Crystal	Case	Functional	Remark	Result
clean (110) surface of molybdenum	bis(acetylacetonato)dioxomolybdenum adsorbed, simulation cell cross-section 1.54 nm²	r2SCAN+rVV10	the adsorbed molecule has a nearly broken bond	adsorption-induced dipole moment per cell, positive if its positive end points away from the surface 0.99 e Å; work function change upon adsorption -1.20 eV; ZPE correction to the adsorption energy -0.06 eV; harmonic adsorption entropy at 250 °C and 1 bar -280 J/(mol K)
bare TiSi$_2$(001) in the C54 phase	MoO2Cl2 adsorbed, simulation cell cross-section 1.57 nm²	r2SCAN+rVV10	the slab has a lower form	adsorption-induced dipole moment per cell, positive if its positive end points away from the surface -0.52 e Å; work function change upon adsorption 0.57 eV; ZPE correction to the adsorption energy 0.02 eV; harmonic adsorption entropy at 250 °C and 1 bar -211 J/(mol K)
Si(100)-(2×1):H with one H per dimer atom	HfI4 adsorbed, simulation cell cross-section 1.18 nm²	r2SCAN+rVV10	-	adsorption-induced dipole moment per cell, positive if its positive end points away from the surface -0.03 e Å; ZPE correction to the adsorption energy 0.01 eV; harmonic adsorption entropy at 250 °C and 1 bar -185 J/(mol K)
hydroxylated monoclinic ZrO2(-111), with 4.5 bridging OH per nm²	dimethylbis(methylcyclopentadienyl)hafnium adsorbed, 1.33 nm² cell	r2SCAN+rVV10	-	adsorption-induced dipole moment per cell, positive if its positive end points away from the surface -0.01 e Å; ZPE correction to the adsorption energy 0.02 eV; harmonic adsorption entropy at 250 °C and 1 bar -191 J/(mol K)
OH-terminated 4H-SiC(0001) (one OH per surface Si atom)	bis(ethylcyclopentadienyl)ruthenium adsorbed, simulation cell cross-section 0.98 nm²	r2SCAN+rVV10	on the hexagonally stacked one of this polytype's two terraces	adsorption-induced dipole moment per cell, positive if its positive end points away from the surface 0.00 e Å; ZPE correction to the adsorption energy 0.02 eV; harmonic adsorption entropy at 250 °C and 1 bar -184 J/(mol K)
wurtzite-type CoO(0001) surface with a bridging OH coverage of 5.7 nm⁻² (model of the native oxide of Co)	MoF6 adsorbed, simulation cell cross-section 1.40 nm²	r2SCAN+rVV10	includes a rearrangement of the surface	adsorption-induced dipole moment per cell, positive if its positive end points away from the surface -0.75 e Å; ZPE correction to the adsorption energy 0.06 eV; harmonic adsorption entropy at 250 °C and 1 bar -177 J/(mol K)
H/O/TiN(111) with a full O layer on the next-layer N sites and an H:O ratio of 1:3, H sitting on O	3-hexyne adsorbed, simulation cell cross-section 0.93 nm²	r2SCAN+rVV10	-	adsorption-induced dipole moment per cell, positive if its positive end points away from the surface 0.04 e Å; work function change upon adsorption -0.07 eV; ZPE correction to the adsorption energy 0.03 eV; harmonic adsorption entropy at 250 °C and 1 bar -174 J/(mol K)
amorphous WO$_3$ with 4.1 OH/nm² (model of the native oxide on W)	MoOCl4 adsorbed, simulation cell cross-section 1.46 nm²	r2SCAN+rVV10	one patch of a glass that a learned potential made	adsorption-induced dipole moment per cell, positive if its positive end points away from the surface -0.14 e Å; ZPE correction to the adsorption energy 0.02 eV; harmonic adsorption entropy at 250 °C and 1 bar -175 J/(mol K)